{"formula": "OsSbTe(100)", "sg": "P2_1/c", "case": "film thickness 12.1 Å", "xc": "HSE03", "calculated electronic band gap [eV]": 0.4}
{"formula": "BaMo3Se3", "sg": "P63/m", "case": "(0001) surface, 11.2 Å film", "xc": "r²SCAN+D3(BJ)-ATM", "remark": "doubtful: it includes the strain energy of another functional's geometry", "surface energy σ [J/m²]": 1.1}
{"formula": "Mn5Si3-type Y5Si3", "case": "Pd substituting for Y (8-fold site), 5% Pd doping", "xc": "SG4", "mean density of states in a window of roughly ±0.4 eV centred on EF [states/eV per atom]": 0.656}
{"formula": "Ag2ZrHf", "case": "(110) thin film, approx. thickness 7 Å, Nb instead of the outermost Zr", "xc": "DFT-PBEsol", "WF [eV]": 4.2}
{"formula": "Sc3InAl4N8", "sg": "Pm", "case": "neutral Al vacancy (site 3 of 4), 48-atom cell", "xc": "DFT-r2SCAN", "net spin magnetic moment per cell [μB]": 3, "largest local magnetic moment (spin contribution) [μB]": 0.564}
{"formula": "SnAu2Sb(11-20)", "sg": "R-3m", "case": "film thickness 4.1 Å", "xc": "DFT (LDA)", "mean density of states in a window of roughly ±0.2 eV centred on EF [states/eV per atom]": 0.430}
{"formula": "CdO (cadmium oxide)", "sg": "P6_3/mmc", "case": "(11-20) surface plane, film thickness 9.6 Å", "xc": "r²SCAN+D4+SOC", "calculated electronic band gap [eV]": 0.6, "experimental value": "bulk CdO (phase not stated): band gap = 0.84 eV (low-temperature data where available)"}
{"formula": "Mo2W2Cr2VTa", "sg": "P-4m2", "xc": "optPBE-vdW", "mean density of states in a window of roughly ±0.4 eV centred on EF [states/eV per atom]": 0.567}
{"formula": "InAl2B3P3Sb3", "sg": "P31m", "xc": "BEEF-vdW", "V/N [Å^3/atom]": 21}
{"formula": "Rh6VTi5(001)", "sg": "Immm", "case": "film thickness 12.1 Å", "xc": "DFT-r2SCAN", "mean density of states in a window of roughly ±0.2 eV centred on EF [states/eV per atom]": 0.783}
{"formula": "SrNiAl2", "sg": "R-3m", "case": "(11-20) surface, 12.5 Å film", "xc": "MACE-MPA-0 (machine-learned potential)", "surface energy σ [J/m²]": 1.0}
{"formula": "CsK2Br3", "sg": "Immm", "case": "(010) surface, 13.7 Å film", "xc": "r²SCAN+D4", "surface energy σ [J/m²]": 0.1}
{"formula": "zeta-niobium(V) oxide", "case": "Sc substituting for Nb, 1/8 substitution", "xc": "DFT-PBEsol", "net spin magnetic moment per cell [μB]": 1.979, "largest local magnetic moment (spin contribution) [μB]": 0.644}
{"formula": "TiCu2", "sg": "Cmcm", "case": "(010) surface, 6.8 Å film", "xc": "SCAN+rVV10", "mean density of states in a window of roughly ±0.4 eV centred on EF [states/eV per atom]": 0.651}
{"formula": "AuPtW(110)", "sg": "P4/nmm", "case": "film thickness 9.8 Å", "xc": "EAM (force field)", "surface energy σ [J/m²]": 1.9}
{"formula": "ZnMoZrHf", "sg": "P4mm", "case": "vanadium substituting for Zr, 1/8 substitution", "xc": "DFT-HSE06", "mean density of states in a window of roughly ±0.4 eV centred on EF [states/eV per atom]": 0.682}
{"formula": "SnNiIr7Ge3", "sg": "Cm", "xc": "SevenNet-l3i5 (machine-learned potential)", "formation energy from the elements [eV per atom]": -0.1}
{"formula": "Bi2In4SeS7", "sg": "Cm", "xc": "DFT (LDA)", "remark": "doubtful: it includes the strain energy of another functional's geometry", "mixing energy relative to In2BiS4 and In2BiSe4 in the Imma structure [meV per atom]": 1.442}
{"formula": "beta-diniobium carbide(11-20)", "case": "film thickness 10.8 Å", "xc": "r²SCAN+SOC", "remark": "doubtful: it includes the strain energy of another functional's geometry", "surface energy σ [J/m²]": 3.4}
{"formula": "BiAu(110)", "sg": "Fm-3m", "case": "film thickness 10.3 Å", "xc": "DFT-PBEsol", "surface energy σ [J/m²]": 0.7}
{"formula": "Mn2AsSb", "sg": "P-6m2", "case": "(11-20) surface, 7.5 Å film", "xc": "HISS", "WF [eV]": 4.7}
{"formula": "InNi8Sc3", "sg": "R3m", "xc": "DFT-HSE06", "mean density of states in a window of roughly ±0.4 eV centred on EF [states/eV per atom]": 0.552}
{"formula": "Co8Ir(001)", "sg": "I4/mmm", "case": "film thickness 5.3 Å", "xc": "DFT-PBEsol", "magnetic moment [μ_B/atom]": 1.7}
{"formula": "GaTi4C2Se(11-20)", "sg": "P-6m2", "case": "film thickness 6.3 Å", "xc": "r²SCAN+D3(BJ)-ATM", "calculated electronic band gap [eV]": 0.0}
{"formula": "Ba2Se3S", "sg": "P1", "case": "P substituting for Se (site 2 of 3), 1/18 substitution", "xc": "DFT-r2SCAN", "unit-cell parameter a [Å]": 4.911, "unit-cell edge length b [Å]": 5.424, "lattice parameter c [Å]": 8.597, "mean dopant-site bond length (CN = 2) [Å]": 2.231, "ΔV_atom/V_atom [%]": 0.223}
{"formula": "ferroelectric KDP (KDP)", "xc": "DFT-PBEsol", "calculated largest energy gap near the Fermi level [eV]": 5.634, "calculated gap between the highest occupied and lowest unoccupied levels [eV]": 5.634, "experimental value": "KH2PO4 (I-42d): band gap = 7.0 eV (298 K)"}
{"formula": "SnSi3C", "sg": "R3m", "case": "neutral vacant Si site (site 6 of 6), 40-atom cell, μi = μi(pure element)", "xc": "r²SCAN+SOC", "ΔEf [eV]": -0.6}
{"formula": "BiZnSrH(11-20)", "sg": "P3m1", "case": "film thickness 11.2 Å", "xc": "DFT-PBEsol", "ionization potential (IP) [eV]": 4.3}
{"formula": "HfAg3", "sg": "P4/nmm", "xc": "optB88-vdW", "calculated electronic band gap [eV]": 0.0}
{"formula": "PdTi2Si2", "sg": "C2/m", "case": "neutral vacant Ti site (site 1 of 2), cell size N_atoms = 30", "xc": "r²SCAN+rVV10+SOC", "mean density of states in a window of roughly ±0.4 eV centred on EF [states/eV per atom]": 0.566}
{"formula": "Al3CuRh2(110)", "sg": "P4/mmm", "case": "film thickness 8.3 Å", "xc": "DFT-r2SCAN", "surface energy σ [J/m²]": 1.8}
{"formula": "WMo7N4", "sg": "Pmm2", "case": "neutral Mo vacancy (site 4 of 7), 24-atom cell, from the pure elements", "xc": "SevenNet-l3i5 (machine-learned potential)", "ΔEf [eV]": 1.1}